Computed values

monoclinic NiWO4, ε_[100] = +1%, uniaxial | SevenNet-l3i5 (machine-learned potential) (remark: not the ground state) | total energy per atom referenced to zero strain: 0.443 meV atom⁻¹ | uniaxial normal stress (compression negative): 1.270 GPa
Ga2AlP3 (#9) | DFT (PBEsol) | unit-cell parameter a: 6.673 Å | cell parameter along the b axis: 11.56 Å | unit-cell edge length c: 6.673 Å | theoretical density: 3.550 g/cc | mean nearest-neighbor separation: 2.357 Å | β (conventional cell): 109.5 °
ordered Si0.375Ge0.625 (#215), -0.5% (001) biaxial strain | GLLB-SC | calculated direct band gap: 0.730 eV
TiSnTe4 (#74) | DFT-LDA | N(E) within ~0.4 eV of E_F: 0.597 states/eV per atom
CsAsTe2 (#127) | PET-MAD-S 1.6 (machine-learned potential) (remark: without LO-TO splitting) | highest phonon wavenumber at q = 0 (without LO–TO splitting): 191 cm-1
BaSrTi2O6 (Fm-3m), +1.2% biaxial strain in the (110) plane | rigid-ion Morse (force field) | volume: 12.7 Å³/atom
ZnSnO2 (Imma) | r2SCAN meta-GGA | volume: 17.3 Å³/atom
MoCd3 (Pm-3m) | DFT (PBEsol) | incompressibility: 125 GPa
ThGeO4 (#141), ε_[100] = -3%, uniaxial | DFT (PBEsol) | static dielectric constant ε_0: 14.1
In2AlGaSb3As (#38) | r2SCAN meta-GGA (remark: doubtful: the gap is so narrow that the bands may be inverted) | hole eff. mass (directional harmonic avg.): 0.068 mₑ
TiWTa2 (C2/c) | DFT (PBEsol) | theoretical density: 14.75 g/cc | mean nearest-neighbor separation: 2.787 Å | unit-cell parameter a: 6.434 Å | cell parameter along the b axis: 9.106 Å | unit-cell edge length c: 5.574 Å | β (conventional cell): 125.1 °
Ta2O5 (Pmm2), +0.8% biaxial strain in the (001) plane | DFT-LDA | calculated E_g: 1.91 eV [experiment: unstrained Ta2O5 (phase not stated): band gap 3.9 eV]